With ωB97M(2)//PBE0-D3(BJ), we obtain for the gas-phase reaction Rh(iPr-amd)(CO)2 → Rh(CO)2 + iPr-amd (iPr-amd: N,N'-diisopropylacetamidinato) (remark: not checked against measurements; far from the other functionals) a bond-breaking enthalpy at 298 K of 420.8 kJ/mol.
With ωB97M-V/SMD//B3LYP-D4, we obtain for HfO2 etching in water (cluster Hf(OH)3-OHf(OH)3, Hf-O bond broken by 2 HF) (1 M pre-complexed etchant, +3 explicit H2O, new metal-ligand bond forms first) (remark: this method missed its lab check; includes the metal's uptake of water; the metal may hold too few waters; forms with a further bridge, which can be much lower, were left out) a free energy of the pre-reaction complex with respect to the isolated reactants at 25 °C of -101.1 kJ/mol, a relative Gibbs energy of TS1 (Hf-F bond forming and H transfer, 25 °C, separated reactants taken as zero) of -96.3 kJ/mol, a G_rel of the 1st intermediate (intact bond, new metal-bound group other than H2O, T = 25 °C, referenced to separated reactants) of -169.7 kJ/mol, a free energy of the second transition state (Hf-F bond formation with 2 hydrogen transfers) with respect to the isolated reactants at 25 °C of -119.9 kJ/mol, a Gibbs free energy of the second intermediate (bond intact, new non-water ligand on the metal) relative to the separated reactants at 25 °C of -213.9 kJ/mol and a Gibbs free energy of TS3 (2 H transfers) relative to the separated reactants at 25 °C of -152.7 kJ/mol.
With r2SCAN-D4//ωB97X-D3(BJ), we obtain for the gas-phase protolysis SnCl2 + CH3OH → Sn(CH3O)Cl + HCl a ΔH of reaction at 298 K of 47.8 kJ/mol.
With HISS, we obtain for Rh_Si in β-silicon nitride (total spin moment of 2 μB in the -1 charge state and 3 μB in the -2 charge state) (remark: such values missed their lab check) a lattice relaxation energy in charge state -1, starting from the relaxed structure of charge state -2 of 0.86 eV, a Huang–Rhys factor in charge state -1, starting from the geometry of charge state -2 of 16, an effective phonon energy at charge -1, -1/-2 configuration coordinate of 44 meV, a lattice relaxation energy in charge state -2, starting from the relaxed structure of charge state -1 of 0.93 eV, a Huang–Rhys factor in charge state -2, starting from the geometry of charge state -1 of 18 and an effective phonon energy at charge -2, -1/-2 configuration coordinate of 45 meV.
Calculations on an isolated neutral Cr–Lu atom pair (vs. E_cm, classical scattering on the repulsive part of V(r), lowest state found) with scalar-relativistic r2SCAN (remark: not checked against measurements) yield a MTCS at 100 eV of 3.85 Å², a MTCS at 300 eV of 2.51 Å², a MTCS at 1000 eV of 1.46 Å² and a MTCS at 3000 eV of 0.798 Å².
Calculations on the gas-phase electron-impact dissociative ionization e + HfH2F2 → HfH2F⁺ + F + 2e with B2GP-PLYP-D3(BJ)//ωB97X-D3(BJ) (remark: not checked against measurements) yield a thermochemical threshold at 0 K of 14.70 eV.
With r2SCAN+rVV10, we obtain for bis(ethylcyclopentadienyl)ruthenium adsorbed on amorphous SiO2 with a methylated surface, used as a model of SiOCH, having 2.8 Si-CH3 and 1.4 OH per square nanometer (cell footprint 1.45 nm²) (remark: one patch of a glass that a learned potential made; the slab may have a lower form) a minimum interatomic distance between C of the adsorbed molecule and H of the substrate surface of 2.10 angstrom and a Bader net charge of the adsorbate of 0.03 e.
With binary-encounter-Bethe (BEB) theory on Hartree-Fock orbitals with an ωB97M-V threshold, we obtain for gaseous AlCl(NMe2) (name: chloro(dimethylamido)aluminium) (remark: not checked against measurements) a total electron ionization (EI) cross-section maximum of 13.7 Å² and an electron energy at the peak of the ionisation cross section of 70 eV.